DFT results

When an O vacancy near the interface of a-Al2O3 on In2O3(001) in the bixbyite (Ia-3) structure (7.2 Å into the bixbyite In2O3 from interface 2, at a site bonded to 4 In) is calculated with HISS (remark: one site in one model; the same calculation in HSE06 missed its lab check), the ε(+2/+1) relative to the valence band maximum of bixbyite In2O3 is 3.47 eV and the ε(+1/0) relative to the valence band maximum of bixbyite In2O3 is 3.47 eV.